DFT results

AgCu$_{3}$LuMg (R3m), constrained to the MgScCu$_{3}$Ag lattice by HSE12s -> average DOS within approximately ±0.2 eV of the Fermi level 0.395 states/eV per atom
tetragonal PTO (P4mm), (110) biaxial strain, ε = +1% by r²SCAN -> out-of-plane strain ε$_{⊥}$ for the (110) orientation -0.446 %
V$_{8}$W$_{3}$Mn (P-4m2) by AM05 -> average DOS within approximately ±0.4 eV of the Fermi level 0.821 states/eV per atom, spin polarization near E$_{F}$ 29.65 %, largest atomic spin magnetic moment 2.438 μB
Lu2Rh3Ge (R-3m) by GGA-PBEsol -> average DOS within approximately ±0.2 eV of the Fermi level 0.567 states/eV per atom, G$_{VRH}$ 65.92 GPa, polycrystalline Young's modulus (Hill) 174.3 GPa, elastic stiffness constant C$_{11}$ 274.6 GPa, elastic stiffness constant C$_{12}$ 85.05 GPa, elastic stiffness constant C$_{13}$ 114.2 GPa